Simulation summary

## orthorhombic Ir2LuTi2 (space group Fmmm)
HSE06 hybrid DFT results
calculated band gap: 0.00 eV

## SrMgGa4 (space group P-6m2), (11-20) surface, 11.0 Å film
DFT (PBEsol) results
surface energy: 0.79 J/m²

## Hf3Fe2In (space group P4/mmm), neutral Hf-on-Fe antisite, 24-atom cell, from the pure elements
DFT-LDA results
remark: doubtful: it includes the strain energy of another functional's geometry
formation energy: 2.32 eV

## triclinic AgCuGa2SeTe3 (space group P1)
r2SCAN meta-GGA results
transverse speed of sound in a polycrystal: 1.974 km/s
elastic Debye temperature: 217.9 K

## NaTeAsO5 (space group P-1)
DFT (PBEsol) results
remark: doubtful
hole mass (harmonic mean over directions): 1.887 m_e

## tetragonal OSc3Sn (space group P4/mbm), (101) surface plane, 12.7 Å film
DFT (PBEsol) results
density of states within about 0.2 eV of the Fermi level: 0.982 states/eV per atom

## orthorhombic barium metaplumbate, neutral lead-on-barium antisite defect, 30-atom cell, from the pure elements
BEEF-vdW results
remark: doubtful: it includes the strain energy of another functional's geometry
formation energy: 3.87 eV

## TiNb6Ga (space group Amm2)
HSE06 hybrid DFT results
density of states within about 0.4 eV of the Fermi level: 0.850 states/eV per atom

## tetragonal Al3MoRu4 (space group I4/mmm), (100) surface plane, 10.6 Å film
MACE-MPA-0 (machine-learned potential) results
surface energy: 2.41 J/m²

## 2Ha-tantalum diselenide, substitutional gadolinium on the tantalum site, 1 in 8
SevenNet-l3i5 (machine-learned potential) results
remark: doubtful: it includes the strain energy of another functional's geometry
substitution energy: -0.94 eV

## CdHg4Te5 (space group Imm2)
Stillinger-Weber (force field) results
shear modulus (Hill average): 15.43 GPa
Young's modulus (Hill average): 41.28 GPa
Poisson's ratio (Hill average): 0.338
longitudinal speed of sound in a polycrystal: 2.870 km/s
transverse speed of sound in a polycrystal: 1.421 km/s
elastic Debye temperature: 147.0 K
measured: Hg0.8Cd0.2Te (alloy, F-43m): Young's modulus = 48.1 GPa (single crystal, (111) face, Bridgman-grown)

## Nb2WAlC2 (space group P63mc), neutral C vacancy (next to 3 Nb and 3 W), 48-atom cell
r2SCAN+SOC results
density of states within about 0.4 eV of the Fermi level: 0.358 states/eV per atom

## rhombohedral Ca3MoO6 (space group R-3)
mBJ results
calculated band gap: 3.49 eV

## tetragonal Au4Ca5In (space group P4/mmm), substitutional platinum on the gold site (site 2 of 2), 1 in 16
r2SCAN meta-GGA results
substitution energy: -0.21 eV

## trigonal PtS2Se8Sn4 (space group P3m1), neutral selenium-site vacancy (site 7 of 8), 45-atom cell
vdW-DF2 results
net spin moment of the cell: 0.000 μB
largest spin moment on one atom: 0.001 μB

## tetragonal IrLaP2Ru (space group I-4m2)
rVV10+SOC results
calculated band gap: 0.00 eV

## monoclinic Cu3Se2Tl (space group C2/m), (100) surface plane, 13.8 Å film
DFT (PBEsol) results
surface energy: 0.49 J/m²

## orthorhombic Al4AsGaP4 (space group Imm2), (100) surface plane, 7.8 Å film
DFT-LDA results
ionization energy: 5.77 eV

## monoclinic Cu2In2S3Te (space group C2), substitutional silver on the copper site, 1 in 8
mBEEF results
remark: doubtful: it includes the strain energy of another functional's geometry
substitution energy: 0.14 eV

## Mo3FeAl2C2 (space group Cm)
PBEsol+DMFT results
largest lasting moment of a d shell in the paramagnet: 0.244 μB
largest instantaneous moment of a d shell: 1.743 μB
mass enhancement of the quasiparticles: 1.180

## trigonal Al4AsGa2Sb5 (space group P3m1), neutral aluminum-site vacancy (site 2 of 4), 36-atom cell, from the pure elements
PET-OMat-S (machine-learned potential) results
formation energy: 2.13 eV

## tetragonal MnPt2Sc (space group I4/mmm), (100) surface plane, 6.1 Å film
r2SCAN meta-GGA results
magnetic moment: 1.11 μB per atom

## orthorhombic Co3GeMn2 (space group Cmmm)
DFT (PBEsol) results
magnetic moment: 1.50 μB per atom

## tetragonal O12VW4 (space group I4/mmm), neutral vanadium self-interstitial, 34-atom cell
HSE06 hybrid DFT results
density of states within about 0.4 eV of the Fermi level: 0.192 states/eV per atom
spin polarisation near the Fermi level: 3.65 %
net spin moment of the cell: 7.739 μB
largest spin moment on one atom: 2.421 μB